Simulation summary

According to r²SCAN+U, tetragonal Ni13O16Zn3 (P4/mmm) has a highest Γ-point phonon frequency without LO–TO splitting of 557 cm-1, an IR intensity ratio I_max/ΣI of 51 %, a band strength A of the most intense infrared absorption of 9356 km/mol per formula unit, a summed intensity of all IR-active modes per unit volume of 61.55 km/mol per Å³ and a wavenumber of the most intense infrared absorption band of 367 cm-1.

At the r²SCAN+U level, Cu3Co2ScO6 (P63/mcm) shows a highest Γ-point phonon frequency without LO–TO splitting of 741 cm-1, an IR intensity ratio I_max/ΣI of 53 %, a band strength A of the most intense infrared absorption of 2946 km/mol per formula unit, a summed intensity of all IR-active modes per unit volume of 43.34 km/mol per Å³ and a wavenumber of the most intense infrared absorption band of 538 cm-1.